Computed values

r2SCAN+rVV10 gives the ligand transfer F* + Hacac → acac* + HF, which hands acac to a top Ga atom (originally bonded to 3 F and 2 O) on fluorinated β-Ga2O3(010), with 11.6 F per nm² (1.37 nm² cell) (remark: the saddle may be that of another motion; the surface is metastable, as it has a lower form) a O-Ga distance at the transition state (a bond that the reaction forms) of 1.90 Å, a H-F distance at the transition state (a bond that the reaction forms) of 0.93 Å, a H-O distance at the transition state (a bond that the reaction breaks) of 2.61 Å and a lower bound on the transition state's imaginary frequency of 280 cm-1.